Relaxed structures from a DFT study of Mg at the coincidence interface of Mo(110) with Ta-terminated WC-type TaN(0001)

They can include metastable forms and reference structures, such as a clean host or a free molecule. Learned potentials proposed many of the starting structures, and made any amorphous part.

A periodic cell (MgMo89N42Ta56), relaxed in r2SCAN with the first 43 atoms held:
188
Lattice="0 7.7175 0 -13.6428 0 0 -0.8689 -1.413 24.5561" pbc="T T T"
Mo -1.758 2.197 0.004
N -2.921 0.584 20.647
N -0.978 2.755 20.648
N -3.889 3.339 20.65
N -1.952 5.534 20.647
N -7.773 -1.166 20.66
N -10.701 -0.664 20.681
N -13.643 -0.034 20.654
N -5.828 1.098 20.654
N -8.746 1.564 20.668
N -11.68 2.104 20.679
N -6.8 3.826 20.656
N -9.723 4.302 20.677
N -12.662 4.89 20.669
N -4.857 6.083 20.653
Ta -3.247 -0.994 22.13
Ta -6.16 -0.54 22.134
Ta -9.056 -0.163 22.14
Ta -11.999 0.39 22.127
Ta -1.297 1.133 22.113
Ta -4.219 1.757 22.135
Ta -7.124 2.152 22.134
Ta -10.029 2.562 22.143
Ta -12.984 3.204 22.12
Ta -2.275 3.939 22.121
Ta -5.192 4.478 22.135
Ta -8.088 4.849 22.136
Ta -11.01 5.319 22.138
Ta -13.963 6.031 22.116
Mo -5.319 0.777 24.472
Mo -13.533 0.854 24.507
Mo -8.064 0.914 24.455
Mo -10.793 0.975 24.521
Mo -3.522 3.332 24.538
Mo -14.448 3.413 24.513
Mo -6.231 3.389 24.458
Mo -11.696 3.512 24.545
Mo -8.98 3.528 24.464
Mo -4.416 5.9 24.501
Mo -12.614 6.034 24.532
Mo -7.147 6.01 24.453
Mo -1.721 5.962 24.546
Mo -9.89 6.125 24.488
Mo -8.106 1.032 2.145
Mo -5.391 1.005 2.134
Mo -6.295 3.587 2.133
Mo -7.201 6.171 2.134
Mo -13.565 1.011 2.215
Mo -10.839 1.038 2.186
Mo -2.66 0.987 2.179
Mo -11.751 3.605 2.202
Mo -9.014 3.61 2.162
Mo -3.574 3.563 2.165
Mo -0.829 3.569 2.204
Mo -4.483 6.141 2.15
Mo -1.742 6.134 2.186
Mo -12.659 6.167 2.218
Mo -9.923 6.183 2.169
Mo -6.307 -0.251 4.38
Mo -11.739 -0.245 4.407
Mo -9.022 -0.24 4.396
Mo -0.845 -0.249 4.413
Mo -12.655 2.325 4.411
Mo -9.924 2.331 4.402
Mo -7.213 2.325 4.383
Mo -4.489 2.311 4.382
Mo -1.757 2.32 4.407
Mo -13.573 4.898 4.413
Mo -10.833 4.901 4.413
Mo -8.117 4.902 4.389
Mo -5.401 4.891 4.376
Mo -2.67 4.888 4.397
Mo -3.582 7.457 4.383
Mo -13.567 1.057 6.628
Mo -8.121 1.056 6.642
Mo -5.405 1.054 6.625
Mo -2.673 1.058 6.616
Mo -11.746 3.635 6.638
Mo -9.027 3.635 6.648
Mo -6.309 3.624 6.632
Mo -3.589 3.636 6.612
Mo -0.84 3.633 6.617
Mo -12.66 6.21 6.632
Mo -7.217 6.201 6.638
Mo -4.49 6.198 6.623
Mo -1.763 6.207 6.617
Mo -10.85 1.07 6.655
Mo -9.934 6.209 6.654
Mo -3.586 -0.23 8.819
Mo -0.857 -0.189 8.82
Mo -4.496 2.33 8.839
Mo -1.777 2.354 8.791
Mo -5.408 4.916 8.842
Mo -2.648 4.912 8.838
Mo -13.559 5 8.805
Mo -11.748 -0.175 8.878
Mo -9.027 -0.198 8.9
Mo -6.316 -0.235 8.866
Mo -12.689 2.419 8.881
Mo -9.93 2.372 8.885
Mo -7.219 2.352 8.885
Mo -8.123 4.926 8.897
Mo -10.837 4.97 8.879
Mo -3.656 3.623 11.033
Mo -4.5 6.152 11.035
Mo -5.4 0.972 11.064
Mo -13.572 1.144 11.052
Mo -8.111 1.067 11.133
Mo -2.673 1.104 11.068
Mo -10.867 1.195 11.115
Mo -6.291 3.559 11.107
Mo -9.037 3.686 11.134
Mg -0.84 3.742 11.069
Mo -11.717 3.782 11.072
Mo -7.203 6.16 11.121
Mo -9.939 6.317 11.133
Mo -1.804 6.33 11.079
Mo -12.686 6.35 11.061
Ta -12.93 3.079 13.446
Ta -10.982 5.3 13.449
Ta -6.149 -0.495 13.459
Ta -9.045 -0.119 13.461
Ta -11.956 0.312 13.457
Ta -1.273 0.993 13.486
Ta -4.212 1.711 13.465
Ta -7.121 2.211 13.461
Ta -10.008 2.576 13.459
Ta -2.283 3.8 13.471
Ta -5.187 4.492 13.464
Ta -8.085 4.906 13.46
Ta -13.937 5.882 13.46
Ta -3.224 6.634 13.476
N -10.677 -0.681 14.926
N -13.615 -0.118 14.914
N -2.917 0.535 14.944
N -5.821 1.098 14.945
N -8.731 1.573 14.942
N -11.654 2.067 14.913
N -0.956 2.66 14.934
N -3.884 3.311 14.943
N -6.79 3.834 14.942
N -9.705 4.301 14.931
N -12.632 4.824 14.907
N -1.939 5.471 14.928
N -4.855 6.067 14.944
N -7.759 6.564 14.942
Ta -11.996 0.451 16.347
Ta -12.973 3.215 16.342
Ta -2.252 3.815 16.348
Ta -11.021 5.412 16.349
Ta -13.946 5.983 16.345
Ta -6.153 -0.581 16.357
Ta -9.072 -0.077 16.357
Ta -1.28 1.041 16.353
Ta -4.206 1.633 16.357
Ta -7.125 2.163 16.358
Ta -10.047 2.665 16.354
Ta -5.18 4.388 16.357
Ta -8.099 4.902 16.356
Ta -3.231 6.585 16.355
N -10.699 -0.638 17.797
N -13.623 -0.064 17.79
N -2.907 0.528 17.795
N -5.828 1.073 17.8
N -8.75 1.583 17.802
N -11.675 2.122 17.794
N -0.956 2.71 17.79
N -3.88 3.29 17.795
N -6.802 3.817 17.8
N -9.725 4.329 17.8
N -12.649 4.884 17.79
N -1.932 5.478 17.791
N -4.855 6.043 17.798
N -7.775 6.558 17.801
Ta -6.158 -0.578 19.241
Ta -9.081 -0.076 19.245
Ta -12.004 0.473 19.24
Ta -1.287 1.074 19.233
Ta -4.211 1.646 19.239
Ta -7.132 2.161 19.242
Ta -10.056 2.671 19.246
Ta -12.979 3.244 19.237
Ta -2.263 3.843 19.234
Ta -5.184 4.396 19.24
Ta -8.106 4.9 19.243
Ta -11.03 5.427 19.244
Ta -13.954 6.018 19.234
Ta -3.237 6.607 19.237

A periodic cell (MgMo89N42Ta56), relaxed in r2SCAN with the first 43 atoms held:
188
Lattice="0 7.7175 0 -13.6428 0 0 -0.8689 -1.413 24.5561" pbc="T T T"
Mo -1.758 2.197 0.004
N -2.921 0.584 20.647
N -0.978 2.755 20.648
N -3.889 3.339 20.65
N -1.952 5.534 20.647
N -7.773 -1.166 20.66
N -10.701 -0.664 20.681
N -13.643 -0.034 20.654
N -5.828 1.098 20.654
N -8.746 1.564 20.668
N -11.68 2.104 20.679
N -6.8 3.826 20.656
N -9.723 4.302 20.677
N -12.662 4.89 20.669
N -4.857 6.083 20.653
Ta -3.247 -0.994 22.13
Ta -6.16 -0.54 22.134
Ta -9.056 -0.163 22.14
Ta -11.999 0.39 22.127
Ta -1.297 1.133 22.113
Ta -4.219 1.757 22.135
Ta -7.124 2.152 22.134
Ta -10.029 2.562 22.143
Ta -12.984 3.204 22.12
Ta -2.275 3.939 22.121
Ta -5.192 4.478 22.135
Ta -8.088 4.849 22.136
Ta -11.01 5.319 22.138
Ta -13.963 6.031 22.116
Mo -5.319 0.777 24.472
Mo -13.533 0.854 24.507
Mo -8.064 0.914 24.455
Mo -10.793 0.975 24.521
Mo -3.522 3.332 24.538
Mo -14.448 3.413 24.513
Mo -6.231 3.389 24.458
Mo -11.696 3.512 24.545
Mo -8.98 3.528 24.464
Mo -4.416 5.9 24.501
Mo -12.614 6.034 24.532
Mo -7.147 6.01 24.453
Mo -1.721 5.962 24.546
Mo -9.89 6.125 24.488
Mo -8.103 1.015 2.145
Mo -5.386 0.985 2.138
Mo -6.29 3.569 2.135
Mo -4.479 6.122 2.148
Mo -7.196 6.153 2.137
Mo -13.561 0.989 2.215
Mo -10.836 1.019 2.181
Mo -2.659 0.969 2.18
Mo -3.569 3.544 2.16
Mo -0.827 3.55 2.2
Mo -11.746 3.584 2.199
Mo -9.011 3.59 2.152
Mo -12.655 6.146 2.215
Mo -1.738 6.114 2.186
Mo -9.917 6.164 2.173
Mo -12.652 2.288 4.406
Mo -9.911 2.293 4.407
Mo -7.208 2.295 4.381
Mo -4.483 2.277 4.385
Mo -1.75 2.278 4.404
Mo -5.387 4.849 4.376
Mo -2.668 4.849 4.399
Mo -13.563 4.856 4.406
Mo -10.825 4.864 4.409
Mo -8.106 4.865 4.391
Mo -11.733 7.435 4.409
Mo -9.015 7.448 4.391
Mo -6.298 7.432 4.371
Mo -3.569 7.413 4.382
Mo -0.84 7.427 4.409
Mo -13.559 0.999 6.628
Mo -10.833 1.019 6.635
Mo -5.377 1.014 6.584
Mo -2.663 1.008 6.614
Mo -11.736 3.577 6.638
Mo -9.022 3.578 6.644
Mo -6.298 3.569 6.627
Mo -3.566 3.57 6.611
Mo -0.833 3.579 6.624
Mo -9.921 6.149 6.642
Mo -7.217 6.122 6.59
Mo -4.493 6.149 6.636
Mo -1.744 6.139 6.611
Mo -12.645 6.153 6.631
Mo -8.097 0.992 6.663
Mo -3.515 -0.307 8.834
Mo -0.845 -0.281 8.813
Mo -4.504 2.241 8.849
Mo -12.661 2.309 8.849
Mo -1.742 2.293 8.816
Mo -2.656 4.832 8.833
Mo -13.572 4.885 8.83
Mo -11.732 -0.253 8.863
Mo -9.067 -0.259 8.895
Mg -6.298 -0.302 8.869
Mo -9.916 2.324 8.895
Mo -7.228 2.325 8.892
Mo -5.367 4.8 8.851
Mo -10.83 4.878 8.875
Mo -8.085 4.895 8.901
Mo -2.679 0.963 11.034
Mo -3.571 3.504 11.038
Mo -4.503 6.067 11.025
Mo -12.646 6.221 11.04
Mo -5.354 0.924 11.13
Mo -13.572 1.019 11.057
Mo -8.077 0.997 11.122
Mo -10.846 1.128 11.104
Mo -6.271 3.498 11.122
Mo -9.025 3.635 11.138
Mo -0.847 3.573 11.086
Mo -11.747 3.683 11.064
Mo -1.759 6.134 11.08
Mo -9.933 6.246 11.123
Mo -7.192 6.094 11.164
Ta -11.001 5.313 13.449
Ta -6.173 -0.498 13.459
Ta -9.057 -0.125 13.46
Ta -11.986 0.361 13.456
Ta -1.298 1.082 13.472
Ta -4.22 1.761 13.466
Ta -7.135 2.198 13.464
Ta -10.026 2.579 13.453
Ta -12.977 3.154 13.468
Ta -2.269 3.897 13.481
Ta -5.19 4.501 13.459
Ta -8.098 4.883 13.462
Ta -13.959 5.972 13.471
Ta -3.252 6.694 13.459
N -10.697 -0.665 14.916
N -13.637 -0.065 14.923
N -2.925 0.57 14.943
N -5.828 1.111 14.94
N -8.745 1.579 14.936
N -11.675 2.09 14.911
N -0.972 2.729 14.939
N -3.892 3.341 14.947
N -6.797 3.84 14.942
N -9.723 4.311 14.928
N -12.654 4.863 14.915
N -1.95 5.517 14.943
N -4.861 6.088 14.942
N -7.774 6.567 14.939
Ta -12.007 0.474 16.348
Ta -11.033 5.431 16.348
Ta -6.162 -0.567 16.355
Ta -9.083 -0.067 16.354
Ta -1.291 1.074 16.353
Ta -4.214 1.654 16.356
Ta -7.134 2.173 16.356
Ta -10.058 2.678 16.352
Ta -12.981 3.242 16.35
Ta -2.265 3.846 16.358
Ta -5.188 4.406 16.355
Ta -8.109 4.91 16.355
Ta -13.957 6.017 16.351
Ta -3.241 6.612 16.354
N -10.707 -0.625 17.797
N -13.632 -0.044 17.793
N -2.914 0.545 17.795
N -5.835 1.083 17.798
N -8.757 1.591 17.8
N -11.681 2.136 17.795
N -0.963 2.728 17.795
N -3.888 3.304 17.798
N -6.808 3.826 17.8
N -9.733 4.339 17.798
N -12.656 4.903 17.794
N -1.939 5.499 17.795
N -4.861 6.056 17.797
N -7.782 6.566 17.799
Ta -3.241 -1.102 19.237
Ta -6.161 -0.573 19.24
Ta -9.084 -0.071 19.244
Ta -12.008 0.481 19.241
Ta -1.291 1.083 19.234
Ta -4.215 1.654 19.239
Ta -7.135 2.166 19.241
Ta -10.059 2.677 19.245
Ta -12.982 3.253 19.239
Ta -2.266 3.853 19.236
Ta -5.188 4.402 19.24
Ta -8.11 4.904 19.243
Ta -11.034 5.433 19.244
Ta -13.958 6.027 19.236

A periodic cell (MgMo89N42Ta56), relaxed in r2SCAN with the first 43 atoms held:
188
Lattice="0 7.7175 0 -13.6428 0 0 -0.8689 -1.413 24.5561" pbc="T T T"
Mo -1.758 2.197 0.004
N -2.921 0.584 20.647
N -0.978 2.755 20.648
N -3.889 3.339 20.65
N -1.952 5.534 20.647
N -7.773 -1.166 20.66
N -10.701 -0.664 20.681
N -13.643 -0.034 20.654
N -5.828 1.098 20.654
N -8.746 1.564 20.668
N -11.68 2.104 20.679
N -6.8 3.826 20.656
N -9.723 4.302 20.677
N -12.662 4.89 20.669
N -4.857 6.083 20.653
Ta -3.247 -0.994 22.13
Ta -6.16 -0.54 22.134
Ta -9.056 -0.163 22.14
Ta -11.999 0.39 22.127
Ta -1.297 1.133 22.113
Ta -4.219 1.757 22.135
Ta -7.124 2.152 22.134
Ta -10.029 2.562 22.143
Ta -12.984 3.204 22.12
Ta -2.275 3.939 22.121
Ta -5.192 4.478 22.135
Ta -8.088 4.849 22.136
Ta -11.01 5.319 22.138
Ta -13.963 6.031 22.116
Mo -5.319 0.777 24.472
Mo -13.533 0.854 24.507
Mo -8.064 0.914 24.455
Mo -10.793 0.975 24.521
Mo -3.522 3.332 24.538
Mo -14.448 3.413 24.513
Mo -6.231 3.389 24.458
Mo -11.696 3.512 24.545
Mo -8.98 3.528 24.464
Mo -4.416 5.9 24.501
Mo -12.614 6.034 24.532
Mo -7.147 6.01 24.453
Mo -1.721 5.962 24.546
Mo -9.89 6.125 24.488
Mo -8.098 1.009 2.145
Mo -5.384 0.979 2.136
Mo -6.291 3.564 2.135
Mo -7.192 6.148 2.131
Mo -4.481 6.117 2.15
Mo -13.56 0.981 2.217
Mo -10.833 1.012 2.184
Mo -2.659 0.962 2.178
Mo -3.572 3.538 2.167
Mo -0.83 3.542 2.199
Mo -11.749 3.578 2.198
Mo -9.008 3.584 2.159
Mo -12.659 6.138 2.209
Mo -1.741 6.107 2.188
Mo -9.918 6.158 2.174
Mo -12.653 2.278 4.402
Mo -9.916 2.28 4.392
Mo -7.198 2.272 4.379
Mo -4.484 2.263 4.384
Mo -1.75 2.269 4.404
Mo -13.56 4.846 4.412
Mo -5.389 4.839 4.384
Mo -2.665 4.838 4.393
Mo -10.829 4.855 4.401
Mo -8.105 4.851 4.392
Mo -11.735 7.42 4.409
Mo -9.005 7.423 4.391
Mo -6.303 7.419 4.386
Mo -3.57 7.404 4.386
Mo -0.84 7.418 4.408
Mo -13.56 0.975 6.619
Mo -10.841 0.968 6.596
Mo -5.385 0.967 6.624
Mo -2.664 0.983 6.621
Mo -3.574 3.544 6.623
Mo -11.723 3.551 6.647
Mo -8.995 3.584 6.594
Mo -6.295 3.557 6.637
Mo -0.84 3.561 6.611
Mo -12.655 6.127 6.62
Mo -9.918 6.136 6.634
Mo -7.192 6.129 6.637
Mo -4.482 6.123 6.628
Mo -1.751 6.121 6.622
Mo -8.119 0.995 6.663
Mo -3.561 -0.329 8.844
Mo -0.834 -0.32 8.815
Mo -12.705 2.291 8.838
Mo -1.731 2.252 8.82
Mo -2.652 4.81 8.834
Mo -13.567 4.856 8.826
Mo -11.723 -0.266 8.856
Mo -8.984 -0.334 8.892
Mo -6.296 -0.335 8.89
Mo -4.489 2.235 8.853
Mg -9.915 2.287 8.873
Mo -7.144 2.255 8.892
Mo -8.125 4.821 8.898
Mo -5.384 4.826 8.865
Mo -10.848 4.905 8.859
Mo -2.667 0.919 11.025
Mo -3.572 3.456 11.029
Mo -11.7 3.617 11.017
Mo -5.355 0.869 11.112
Mo -13.557 0.972 11.073
Mo -8.117 1.014 11.117
Mo -10.859 1.056 11.123
Mo -6.268 3.479 11.122
Mo -0.84 3.531 11.094
Mo -4.463 6.014 11.066
Mo -7.174 6.092 11.14
Mo -1.752 6.088 11.064
Mo -12.652 6.155 11.063
Mo -9.93 6.225 11.117
Mo -9.019 3.637 11.161
Ta -11.012 5.324 13.449
Ta -6.171 -0.498 13.458
Ta -9.058 -0.129 13.458
Ta -11.994 0.385 13.472
Ta -1.301 1.11 13.475
Ta -4.226 1.776 13.459
Ta -7.133 2.191 13.463
Ta -10.03 2.592 13.454
Ta -12.978 3.183 13.458
Ta -2.28 3.922 13.475
Ta -5.197 4.507 13.457
Ta -8.092 4.888 13.461
Ta -13.971 6.01 13.478
Ta -3.255 6.721 13.465
N -10.697 -0.655 14.915
N -13.645 -0.044 14.935
N -2.926 0.587 14.944
N -5.831 1.116 14.941
N -8.748 1.582 14.93
N -11.679 2.104 14.913
N -0.976 2.749 14.938
N -3.894 3.346 14.945
N -6.802 3.843 14.941
N -9.723 4.318 14.922
N -12.661 4.884 14.916
N -1.957 5.531 14.945
N -4.862 6.095 14.942
N -7.775 6.573 14.94
Ta -12.984 3.255 16.349
Ta -11.035 5.439 16.348
Ta -6.164 -0.563 16.355
Ta -9.086 -0.061 16.353
Ta -12.01 0.484 16.352
Ta -1.293 1.086 16.355
Ta -4.217 1.661 16.355
Ta -7.137 2.177 16.355
Ta -10.061 2.685 16.35
Ta -2.268 3.856 16.356
Ta -5.191 4.411 16.355
Ta -8.111 4.916 16.354
Ta -13.96 6.028 16.354
Ta -3.244 6.621 16.355
N -10.708 -0.62 17.797
N -13.634 -0.037 17.795
N -2.916 0.552 17.796
N -5.836 1.088 17.798
N -8.759 1.596 17.799
N -11.683 2.143 17.796
N -0.965 2.736 17.795
N -3.89 3.309 17.797
N -6.809 3.829 17.799
N -9.734 4.344 17.798
N -12.658 4.909 17.795
N -1.941 5.505 17.796
N -4.863 6.06 17.797
N -7.784 6.57 17.799
Ta -3.242 -1.099 19.237
Ta -6.162 -0.571 19.24
Ta -9.085 -0.069 19.244
Ta -12.009 0.484 19.241
Ta -1.292 1.087 19.235
Ta -4.216 1.657 19.239
Ta -7.136 2.168 19.241
Ta -10.06 2.68 19.245
Ta -12.983 3.256 19.239
Ta -2.267 3.856 19.236
Ta -5.189 4.405 19.239
Ta -8.11 4.907 19.242
Ta -11.034 5.436 19.244
Ta -13.959 6.031 19.237

A slab (MgMo90N42Ta56), relaxed in r2SCAN with the first 43 atoms held:
189
Lattice="0 7.7175 0 -13.6428 0 0 0 0 35.09" pbc="T T F"
N -2.921 0.584 13.675
N -5.828 1.098 13.682
N -8.746 1.564 13.696
N -11.68 2.104 13.707
N -0.978 2.755 13.675
N -3.889 3.339 13.678
N -6.8 3.826 13.684
N -9.723 4.302 13.704
N -12.662 4.89 13.697
N -1.952 5.534 13.675
N -4.857 6.083 13.681
N -7.773 6.551 13.688
N -10.701 7.053 13.709
N 0 7.683 13.682
Ta -1.297 1.133 15.141
Ta -12.984 3.204 15.148
Ta -2.275 3.939 15.149
Ta -0.32 6.031 15.143
Ta -11.999 0.39 15.154
Ta -4.219 1.757 15.163
Ta -7.124 2.152 15.162
Ta -10.029 2.562 15.171
Ta -5.192 4.478 15.163
Ta -8.088 4.849 15.164
Ta -11.01 5.319 15.166
Ta -3.247 6.723 15.158
Ta -6.16 7.177 15.162
Ta -9.056 7.554 15.168
Mo -5.319 0.777 17.499
Mo -13.533 0.854 17.535
Mo -8.064 0.914 17.482
Mo -10.793 0.975 17.549
Mo -6.231 3.389 17.485
Mo -0.805 3.413 17.541
Mo -8.98 3.528 17.492
Mo -4.416 5.9 17.528
Mo -7.147 6.01 17.481
Mo -9.89 6.125 17.516
Mo -2.626 0.784 17.587
Mo -3.522 3.332 17.566
Mo -11.696 3.512 17.573
Mo -12.614 6.034 17.56
Mo -1.721 5.962 17.573
Mg -12.355 6.539 4.211
Ta -12.005 0.536 6.516
Ta -1.285 1.07 6.489
Ta -4.204 1.627 6.497
Ta -7.133 2.17 6.503
Ta -10.06 2.717 6.505
Ta -12.977 3.266 6.49
Ta -2.264 3.826 6.498
Ta -5.186 4.384 6.499
Ta -8.111 4.92 6.503
Ta -11.011 5.451 6.52
Ta -0.345 6.015 6.517
Ta -3.236 6.584 6.499
Ta -6.159 7.141 6.499
Ta -9.079 7.679 6.494
N -2.916 0.525 7.963
N -5.836 1.071 7.968
N -8.756 1.613 7.969
N -11.678 2.173 7.975
N -0.966 2.723 7.961
N -3.887 3.28 7.966
N -6.809 3.825 7.969
N -9.722 4.36 7.979
N -12.658 4.914 7.968
N -1.95 5.48 7.973
N -4.86 6.035 7.967
N -7.781 6.578 7.968
N -10.698 7.126 7.97
N -13.636 7.687 7.967
Ta -12.007 0.504 9.385
Ta -1.289 1.069 9.375
Ta -4.214 1.625 9.376
Ta -7.136 2.166 9.381
Ta -10.058 2.707 9.388
Ta -12.982 3.266 9.38
Ta -2.265 3.828 9.377
Ta -5.188 4.379 9.377
Ta -8.109 4.918 9.384
Ta -11.034 5.466 9.387
Ta -0.312 6.027 9.381
Ta -3.24 6.588 9.377
Ta -6.163 7.132 9.379
Ta -9.085 7.67 9.382
N -2.914 0.534 10.818
N -5.835 1.074 10.823
N -8.758 1.601 10.831
N -11.683 2.153 10.831
N -0.964 2.728 10.819
N -3.888 3.29 10.819
N -6.808 3.822 10.825
N -9.733 4.354 10.834
N -12.658 4.916 10.827
N -1.939 5.492 10.82
N -4.861 6.042 10.82
N -7.783 6.57 10.828
N -10.708 7.11 10.832
N -13.633 7.681 10.823
Ta -12.009 0.488 12.272
Ta -1.293 1.083 12.261
Ta -4.215 1.648 12.265
Ta -7.134 2.165 12.27
Ta -10.059 2.683 12.277
Ta -12.984 3.258 12.269
Ta -2.268 3.85 12.262
Ta -5.188 4.398 12.266
Ta -8.109 4.907 12.272
Ta -11.035 5.44 12.276
Ta -0.318 6.03 12.265
Ta -3.241 6.611 12.264
Ta -6.161 7.142 12.268
Ta -9.084 7.651 12.274
Mo -4.437 2.125 19.747
Mo -9.879 2.173 19.734
Mo -7.158 2.152 19.708
Mo -10.792 4.747 19.747
Mo -8.065 4.736 19.711
Mo -5.345 4.705 19.73
Mo -8.972 7.315 19.721
Mo -6.251 7.286 19.715
Mo -1.697 2.129 19.784
Mo -12.622 2.164 19.781
Mo -13.529 4.725 19.797
Mo -2.609 4.695 19.769
Mo -11.709 7.317 19.761
Mo -3.524 7.267 19.759
Mo -0.79 7.285 19.798
Mo -13.524 0.862 21.991
Mo -10.792 0.87 21.975
Mo -8.071 0.867 21.955
Mo -5.349 0.854 21.962
Mo -2.622 0.857 21.989
Mo -11.699 3.439 21.983
Mo -8.977 3.443 21.959
Mo -6.257 3.431 21.956
Mo -3.531 3.425 21.981
Mo -0.797 3.434 21.993
Mo -12.609 6.008 21.989
Mo -9.885 6.017 21.966
Mo -7.165 6.008 21.954
Mo -4.44 5.996 21.971
Mo -1.711 6.005 21.993
Mo -12.616 2.147 24.214
Mo -9.886 2.147 24.203
Mo -7.162 2.149 24.198
Mo -4.438 2.149 24.204
Mo -1.706 2.147 24.215
Mo -13.527 4.719 24.214
Mo -10.796 4.72 24.209
Mo -8.069 4.721 24.198
Mo -5.347 4.722 24.201
Mo -2.617 4.72 24.213
Mo -11.706 7.292 24.212
Mo -8.977 7.293 24.199
Mo -6.255 7.294 24.199
Mo -3.528 7.293 24.209
Mo -0.795 7.292 24.215
Mo -10.796 0.86 26.447
Mo -8.071 0.861 26.441
Mo -5.347 0.859 26.443
Mo -2.62 0.86 26.449
Mo -11.706 3.432 26.45
Mo -8.979 3.433 26.442
Mo -6.255 3.432 26.441
Mo -3.53 3.433 26.447
Mo -9.887 6.005 26.445
Mo -7.163 6.005 26.44
Mo -4.439 6.005 26.445
Mo -13.528 0.86 26.453
Mo -0.797 3.432 26.452
Mo -12.617 6.005 26.452
Mo -1.709 6.005 26.451
Mo -12.619 2.143 28.574
Mo -9.888 2.141 28.572
Mo -7.163 2.145 28.57
Mo -1.707 2.149 28.575
Mo -4.437 2.151 28.573
Mo -13.53 4.717 28.575
Mo -10.798 4.714 28.573
Mo -8.071 4.716 28.57
Mo -5.346 4.722 28.571
Mo -2.617 4.723 28.574
Mo -11.708 7.287 28.573
Mo -8.979 7.287 28.571
Mo -6.255 7.293 28.57
Mo -3.527 7.296 28.574
Mo -0.797 7.292 28.575
